First-principles data

## gaseous CrCp, name: (cyclopentadienyl)chromium
B2GP-PLYP-D3(BJ)//ωB97X-D3(BJ) results
remark: this method's mean absolute error is over its lab check's limit
adiabatic ionization energy (AIE): 6.31 eV

## gaseous Nb, name: niobium atom
ωB97M-V//ωB97X-D3(BJ) results
remark: not checked against measurements; an atom's spin-orbit lowering may be too small
adiabatic ionization energy (AIE): 6.59 eV

## gaseous triaz, name: the neutral radical of the 1,3-diisopropyltriazenido ligand
PBE0-D3(BJ)//ωB97X-D3(BJ) results
adiabatic ionization energy (AIE): 6.50 eV

## gaseous GeCl3I, name: trichloroiodogermane
CCSD(T)//ωB97X-D3(BJ) results
remark: not checked against measurements
adiabatic ionization energy (AIE): 9.90 eV
adiabatic electron affinity: 2.13 eV

## gaseous GeMe2(O2CH), name: (formato)dimethylgermanium
ωB97M-V//ωB97X-D3(BJ) results
remark: not checked against measurements
adiabatic ionization energy (AIE): 6.01 eV

## gaseous LaCl, name: lanthanum monochloride
CCSD(T)//ωB97X-D3(BJ) results
remark: not checked against measurements; a ground state's spin is unsure
adiabatic ionization energy (AIE): 5.74 eV
electron affinity (vertical): 1.00 eV
adiabatic electron affinity: 1.08 eV

## gaseous CHF2, name: difluoromethyl radical
r2SCAN-D4//ωB97X-D3(BJ) results
adiabatic ionization energy (AIE): 8.82 eV

## gaseous BClI2, name: chlorodiiodoborane
PBE0-D3(BJ)//ωB97X-D3(BJ) results
remark: not checked against measurements
adiabatic ionisation potential (AIP) for forming the rearranged cation: 9.21 eV
electron affinity (vertical): 0.74 eV
adiabatic electron affinity: 1.17 eV
vertical detachment energy of the anion: 2.02 eV

## gaseous SiCl(NEt2), name: chloro(diethylamido)silicon
ωB97M-V//ωB97X-D3(BJ) results
remark: not checked against measurements
adiabatic ionization energy (AIE): 8.40 eV

## gaseous CoBr, name: cobalt monobromide
B2GP-PLYP-D3(BJ)//ωB97X-D3(BJ) results
remark: not checked against measurements; spin-contaminated; an electronic state is unsure
adiabatic ionization energy (AIE): 8.09 eV
electron affinity (vertical): 1.61 eV

## gaseous WCl5(OiPr), name: pentachloro(isopropoxo)tungsten
ωB97M-V//ωB97X-D3(BJ) results
remark: not checked against measurements; the ion is at best metastable
adiabatic ionization energy (AIE): 9.56 eV

## gaseous Se(vinyl), name: vinylselenium
CCSD(T)//ωB97X-D3(BJ) results
remark: not checked against measurements; a ground state's spin is unsure
adiabatic ionisation potential (AIP) for forming the rearranged cation: 8.45 eV

## gaseous BF2(NH2), name: aminodifluoroborane
r2SCAN-D4//ωB97X-D3(BJ) results
remark: not checked against measurements
adiabatic ionization energy (AIE): 10.76 eV

## gaseous Si2Br6, name: hexabromodisilane
r2SCAN-D4//ωB97X-D3(BJ) results
adiabatic ionization energy (AIE): 9.06 eV

## gaseous YFCl, name: chlorofluoroyttrium
ωB97M-V//ωB97X-D3(BJ) results
remark: not checked against measurements
adiabatic ionization energy (AIE): 6.48 eV

## gaseous CCl4, name: carbon tetrachloride
r2SCAN-D4//ωB97X-D3(BJ) results
remark: not checked against measurements
adiabatic ionization energy (AIE) with the cation as a loose complex of fragments: 10.59 eV
adiabatic electron affinity (anion strongly elongated): 1.36 eV
VDE (pronounced bond lengthening in the anion): 2.83 eV